First-principles data

According to HSE, an Os dopant on an Al site in α-Al₂O₃ (R3̄c) (charge -2, spin 1/2, about C1 symmetry, nucleus: O with 3 Al at 1.75 to 1.86 Å and 1 Os at 2.28 Å, 2.28 Å from the atom with the most spin) (remark: this charge is never the stable one) has a spin-up minus spin-down p occupation in the atom's PAW sphere of 0.055 electrons. According to HSE, a Mn dopant on a Zr site in monoclinic ZrO₂ (P2₁/c) (charge +2, spin 1/2, about C1 symmetry, nucleus: O with 1 Mn at 1.84 Å and 2 Zr at 2.11 to 2.19 Å, 1.84 Å from the atom with the most spin) (remark: the ground state is unsure; may be spin-contaminated) has a spin-up minus spin-down p occupation in the atom's PAW sphere of -0.003 electrons. At the HSE level, the Mg–Zn complex (Mg_Al–Zn_Al) in wurtzite AlN (P6₃mc) (charge -1, spin 1/2, about Cs symmetry, nucleus: N with 3 Al at 1.85 to 1.88 Å and 1 Zn at 1.99 Å, 3.2 Å from the atom with the most spin, mean of 2 alike) shows a spin-up minus spin-down p occupation in the atom's PAW sphere of 0.048 electrons. At the HSE level, the C–Ti complex (C_O–Ti_Hf) in ferroelectric orthorhombic HfO₂ (charge -1, spin 1/2, on the O site with 3 Hf at a mean 2.10 Å, about C1 symmetry, nucleus: O with 3 Hf at 2.04 to 2.13 Å, 2.92 Å from the atom with the most spin) (remark: this charge is never the stable one; the electron may be partly the host's own) shows a spin-up minus spin-down p occupation in the atom's PAW sphere of 0.011 electrons. At the HSE level, the Be–H complex (Be_B–Hᵢ) in zinc-blende BN (charge -1, spin 1/2, about C3v symmetry, nucleus: N with 4 B at 1.55 to 1.59 Å, 1.89 Å from the atom with the most spin, mean of 3 alike) (remark: this charge is never the stable one) shows a spin-up minus spin-down p occupation in the atom's PAW sphere of 0.023 electrons.